Computed values

B2 PdAl, Cu substitutional on Al (Cu_Al), 1/16 substitution; r²SCAN; density of states within about 0.4 eV of the Fermi energy: 0.310 states/eV per atom
Zr₁₀Mo₁₀BC₁₄ [P1]; vdW-DF2; density of states within about 0.4 eV of the Fermi energy: 0.468 states/eV per atom
ordered Ge₁.₅Si₁.₅C [Pmm2], neutral Si-site vacancy (V_Si) (site 2 of 3), 32-atom supercell; TM; density of states within about 0.4 eV of the Fermi energy: 0.145 states/eV per atom
Sr₃Zn₃Ga [P1̄]; PET-MAD-S 1.6 (machine-learned potential); frequency of the lowest Γ-point optical mode (negative values denote imaginary frequencies): 38.30 cm^-1
TaW₃S₇Se [Cm], Sb substitutional on S (Sb_S) (site 2 of 7), 1/14 substitution; HISS; density of states within about 0.4 eV of the Fermi energy: 0.289 states/eV per atom
CsK2Br3 [P-3m1], Se substituting for Br (next to 6 K), 1 in 12; HSE (remark: doubtful); maximum spin magnetic moment on a single atom: 0.834 μ_B
Ca2Cu3AlSn4 [P-4m2]; r²SCAN; lattice constant a: 4.329 angstrom; lattice parameter c: 11.54 angstrom; mass density: 5.930 g cm⁻³; mean NN distance: 2.753 angstrom; Al–neighbour distance averaged over the 8 closest atoms: 2.889 angstrom
τ-manganese aluminum, Ge substitutional on Al (Ge_Al), 1/16 substitution; r²SCAN; ΔE_sub: 0.48 eV